{"compound": "BaSrZr2O6", "space_group": "Amm2, No. 38", "system": "-1.2% uniaxial strain along [001]", "method": "r2SCAN", "remark": "doubtful", "electron band mass [mₑ]": 0.51}